{"formula": "BAlSb2", "sg": "Cm", "xc": "DFT-PBEsol", "ρ [g/cm^3]": 6.084, "avg. NN distance r_NN [Å]": 2.285, "lattice parameter a [Å]": 5.921, "cell length b [Å]": 5.051, "c [Å]": 5.538, "lattice parameter β (conventional cell) [°]": 112.0}